Computed values

diamond-cubic Ge (Fd-3m), B on Ge's site next to a vacancy of Ge, net spin 1 μB at charge 0 and 0 μB at charge -1
functional: HSE06
remark: the spin is unsure; the pair isn't bound at some charges; such barriers missed their lab check, and real ones can be far lower
Marcus capture barrier (hole capture at charge -1): 0.00 eV

monoclinic ZrO2 (P21/c, no. 14), H-La pair (H(i)–La(Zr)), charge -1, spin 1/2, about C1 symmetry, nucleus: Zr with 7 O at 2.04 to 2.26 Å, 3.34 Å from the atom with the most spin
functional: DD-PBE0 on HSE06 geometries
remark: this charge is never the stable one
net spin on the atom (in its Voronoi cell): 0.053 electrons